First-principles data

We ran r²SCAN on Sr6ZrSe8 in Fm-3m, No. 225 and found that its energy of formation is -2.21 eV/atom.
When VNb2 in P-3m1 is calculated with AM05 (remark: doubtful), the mean Fermi velocity is 2.931 10⁵ m/s.
When Ca2MgTe3 in P-3m1 is calculated with r²SCAN, the calculated band gap is 2.08 eV.
When CaScPt2Zn in I-4m2, No. 119 is calculated with r²SCAN, the phonon-limited resistivity at 300 K is 19.5 μΩ cm.